{"formula": "AlSCl", "case": "neutral Al-site vacancy in a sheet, 36-atom cell, from the pure elements", "xc": "HSE06", "remark": "doubtful: it includes the strain energy of another functional's geometry", "defect formation energy [eV]": 6.9}
{"formula": "In3Ga2Al3N8", "sg": "Cmm2", "case": "neutral Al-on-Ga antisite (site 1 of 2), 32-atom cell, from the pure elements", "xc": "HSE06", "remark": "doubtful: it includes the strain energy of another functional's geometry", "defect formation energy [eV]": -1.8}
{"formula": "InCrS3", "case": "neutral Cr-on-In antisite in a sheet, 20-atom cell, from the pure elements", "xc": "HSE06", "defect formation energy [eV]": -0.4}
{"formula": "AgCu2SnSe4", "sg": "I-42m", "case": "neutral Sn-site vacancy, 32-atom cell, from the pure elements", "xc": "r2SCAN", "defect formation energy [eV]": 3.4}
{"formula": "Pd7AgSe2", "sg": "I4/mmm", "case": "neutral Pd vacancy (11-fold site), 30-atom cell, from the pure elements", "xc": "PBEsol", "defect formation energy [eV]": 0.7}
{"formula": "BaCaRh2Ge2", "sg": "P4mm", "case": "neutral Ge-on-Rh antisite, 24-atom cell, from the pure elements", "xc": "LDA", "remark": "doubtful: it includes the strain energy of another functional's geometry", "defect formation energy [eV]": 1.8}
{"formula": "Sc3Zr", "sg": "C2/m", "case": "neutral Zr vacancy, 32-atom cell, Sc-rich", "xc": "OFR2", "remark": "doubtful: it includes the strain energy of another functional's geometry", "defect formation energy [eV]": 1.8}
{"formula": "La3IrAu", "sg": "Cmcm", "case": "neutral H interstitial, 30-atom cell, from the pure elements", "xc": "optB88-vdW", "remark": "doubtful: it includes the strain energy of another functional's geometry", "defect formation energy [eV]": -0.9}